Q: What does r2SCAN + T-matrix and Boltzmann transport give for B_Ga in zinc-blende gallium(III) antimonide (space group F-43m) (neutral, 1e20 defects/cm³) (remark: this method missed its lab check)?
A: The lattice thermal conductivity at 300 K (free paths limited by boundaries to 20 nm) is 3.79 W/(m K), the lattice thermal conductivity at 300 K (free paths limited by boundaries to 100 nm) is 8.06 W/(m K) and the lattice thermal conductivity at 300 K (free paths limited by boundaries to 1000 nm) is 16.4 W/(m K).

Task: estimate the r2SCAN + T-matrix and Boltzmann transport result for Au_Ga in IGZO (ZnInGaO₄) (space group R3m) (ordered model, neutral, 1e20 defects/cm³, averaged over directions) (remark: this method missed its lab check; the real, disordered material conducts heat much less well).
Answer: lattice thermal conductivity at 300 K (free paths limited by boundaries to 20 nm) 4.67 W/(m K), lattice thermal conductivity at 300 K (free paths limited by boundaries to 100 nm) 7.31 W/(m K) and lattice thermal conductivity at 300 K (free paths limited by boundaries to 1000 nm) 11.6 W/(m K)